DFT results

tetragonal WTi2Si2 [P4/mbm, No. 127], (100) surface plane, 9.7-Å-thick slab | r2SCAN+SOC | average DOS within approximately ±0.2 eV of the Fermi level: 0.691 states/eV per atom
tetragonal Cu2NiCo2 [I4mm, No. 107] | DFT (r2SCAN) | magnetization M: 0.84 μB/atom
ZrTe3, neutral Zr-on-Te antisite (next to 4 Zr) in a sheet, 32-atom cell | hybrid DFT (HSE06) (remark: doubtful) | work function: 5.08 eV
monoclinic NiIrCa [C2/m, No. 12], neutral Ni monovacancy (V_Ni), 36-site supercell | DFT (r2SCAN) | average outward movement of the atoms coordinating the defect site: 0.070 Å | maximum atomic displacement in the host lattice: 0.140 Å